Computed values

According to r2SCAN, a Ba₂NdBiO₆(001) slab (space group #12) (outermost layer half a plane of Bi, subsurface 2 O, from the bulk band edges) (remark: 4f levels left out) has an electron affinity (EA) of 2.0 eV.

At the HSE06 level, a SrGeTeO₆(112̄0) slab (space group #149) (outermost layer 2 O, subsurface O, from the bulk band edges) shows an electron affinity (EA) of 3.7 eV.

According to HSE06, a BiMg₂VO₆(010) slab (space group #63) (outermost layer half a plane of O, subsurface BiMg₂, from the bulk band edges) has an electron affinity (EA) of 1.1 eV.

According to HSE06, the (001) face of sodium aluminum hexafluoride (Na₃AlF₆) (space group #71) (outermost layer NaF, subsurface NaAlF₄, from the bulk band edges) has an electron affinity (EA) of 0.7 eV.

At the r2SCAN level, a Ca₂CrN₃(001) slab (space group #2) (outermost layer N, subsurface Ca, from the bulk band edges) shows an electron affinity (EA) of 3.0 eV.

At the HSE06 level, a Ca₄Hf₄O₁₁(010) slab (space group #6) (outermost layer half a plane of Ca₂O, subsurface 2 O, from the bulk band edges) shows an electron affinity (EA) of 1.9 eV.

According to r2SCAN, a La₂Zn₂O₅(001) slab (space group #62) (outermost layer 2 O, subsurface O, from the bulk band edges) has an electron affinity (EA) of 2.0 eV.

At the HSE06 level, an AuGaO₂(011̄2) slab (space group #166) (outermost layer O, subsurface AuGa, from the bulk band edges) shows an electron affinity (EA) of 4.4 eV.

At the r2SCAN level, a La₄Cu₆MnS₁₀(11̄3) slab (space group #2) (outermost layer half a plane of S, subsurface half a plane of S and La, from the bulk band edges) shows an electron affinity (EA) of 3.3 eV.

According to HSE06, the (010) face of lithium hydrogen selenite (LiHSeO₃) (space group #19) (outermost layer O, subsurface O and LiH, from the bulk band edges) has an electron affinity (EA) of 1.3 eV.

According to HSE06, a Ni₂InSbO₆(112̄0) slab (space group #146) (outermost layer O, subsurface O, O and Ni₂InSb, from the bulk band edges) has an electron affinity (EA) of 5.1 eV.

According to HSE06, a double perovskite Sr₂NdBiO₆(113̄) slab (outermost layer 3 O, subsurface O, from the bulk band edges) (remark: 4f levels left out) has an electron affinity (EA) of 3.4 eV.

At the HSE06 level, a Ba₃MgGeN₄(011) slab (space group #52) (outermost layer Ba, subsurface MgN₂, from the bulk band edges) shows an electron affinity (EA) of 0.3 eV.

At the r2SCAN level, a HgBeSe₂(102) slab (space group #122) (outermost layer Se, subsurface Hg₂Be₂Se₂, from the bulk band edges) shows an electron affinity (EA) of 4.5 eV.

According to HSE06, a Ba₄Ir₃TaO₁₂(101̄4) slab (space group #166) (outermost layer half a plane of Ba₂O₂, subsurface Ir, from the bulk band edges) has an electron affinity (EA) of 2.6 eV.

At the r2SCAN+rVV10 level, the (010) face of ramanite-(Rb) (RbB₅O₆(OH)₄·2H₂O) (outermost layer H, subsurface H, from the bulk band edges) shows an electron affinity (EA) of 0.8 eV.